Compound & Symmetry & System & Functional & Theoretical E_gap [eV] & experiment \\
\hline
Pb2Si3C5 & C2, No. 5 & - & LAK & 2.19 & - \\
NaMo6Se8 & R-3, No. 148 & at a pressure of 4 GPa & BLYP & 0.00 & - \\
NbV3O8 & Cm, No. 8 & FM & r²SCAN & 0.00 & - \\
GeBiSbS4 & R3m, No. 160 & - & HSE06 & 0.36 & - \\
InCl & Cmcm, No. 63 & - & GW (G₀W₀@PBE) & 2.15 & - \\
RbCuTiN2 & P-4m2, No. 115 & +3% uniaxial deformation along [100], cell otherwise fixed & r²SCAN & 0.73 & - \\
HfNbTi2O8 & C222 & - & TPSS & 0.00 & - \\
SnPbS4 & P3m1, No. 156 & - & PBE+D3(BJ) & 0.38 & - \\
HfZrTiSiO8 & I-4m2 & -1% biaxial strain in the (110) plane & HSE03 & 5.17 & - \\
trigonal Se & P3121, No. 152 & at a pressure of 1 GPa & LAK & 1.30 & Se (P3121) at ambient pressure: band gap = 1.86 eV \\
Sr2MnFeO6 & P4/mmm, No. 123 & - & WC & 0.00 & - \\
AlIn5N6 & Amm2, No. 38 & at a pressure of 1 GPa & rev-vdW-DF2 & 0.00 & - \\